Computed values

DFT-PBEsol predicts that Mn at the Σ11(332)[1-10] STGB in bcc Mo (substituting for Mo, 4.3 solute atoms per nm²) (remark: the functionals differ on the solute's moment) has a manganese solute magnetic moment of 0.00 Bohr magnetons.